Simulation summary

Crystal  Space group  Case  Functional  Result
rhombohedral NiIrGe₂Si₂  R-3m, no. 166  neutral antisite silicon on the iridium sublattice (Si_Ir), 24-atom cell, chemical potentials of the pure elements  r²SCAN+rVV10  defect formation energy 2.11 eV
tetragonal Co₈Mn  I4/mmm, no. 139  -  r²SCAN  calculated band gap 0.00 eV
orthorhombic Pd₂AgY₃Si₂Ge  Amm2, no. 38  -  PET-OMat-S (machine-learned potential)  volume 19.5 Å³ per atom
orthorhombic Pt₂Nb  Immm, no. 71  -  optPBE-vdW  density of states within about 0.4 eV of the Fermi level 0.568 states/eV per atom